Formula	Space group	experimental value	Functional	Remark	Longitudinal speed of sound in a polycrystal [km/s]	Transverse speed of sound in a polycrystal [km/s]	Elastic Debye temperature [K]
LiZnP	F-43m	-	PET-MAD-S 1.6 (machine-learned potential)	-	6.178	3.881	510.1
indium gallium aluminum arsenide In3GaAl2As6	Pm	-	PET-OMat-S (machine-learned potential)	-	4.467	2.515	279.3
MgCd2C3N6	C2/m	-	GGA-PBEsol	-	5.691	2.526	367.5
In2Ga2As2SbP	Pm	-	PET-MAD-S 1.6 (machine-learned potential)	-	4.303	2.427	270.5
zinc-blende Si0.5Sn0.5	-	-	LDA	-	5.054	2.950	326.3
Ga7As3PSb3	P1	-	GGA-PBE	-	4.385	2.594	289.8
SnGe2CSi8	C2	-	PET-OMAD-S (machine-learned potential)	-	6.579	3.680	454.2
B1 ZnO	-	ZnO (P63mc): longitudinal speed of sound 6.33 km/s, transverse speed of sound 2.86 km/s (298 K); ZnO (wurtzite, P63mc): Debye temperature 416 K (calorimetric, low-temperature limit)	GGA-PBE	-	6.116	3.050	469.6
ordered In0.75Ga0.25P0.25As0.5Sb0.25	Pm	-	MACE-MPA-0 (machine-learned potential)	-	4.000	2.094	227.7
indium antimonide InSb	-	longitudinal speed of sound 3.8 km/s, transverse speed of sound 1.91 km/s (293 K), Debye temperature 200 K (calorimetric, limit at 0 K)	RPBE	doubtful: the k-mesh, or the interpolation on it, may be too coarse	3.240	1.686	166.7
Cu	-	longitudinal speed of sound 4800 m/s (ultrasound), transverse speed of sound 2260 m/s (mean value), Debye temperature 344 K (fcc)	EAM (force field)	-	4.774	2.332	342.4
Cu4BrCl3	P-43m	-	GFN1-xTB (tight binding)	-	4.176	1.711	206.8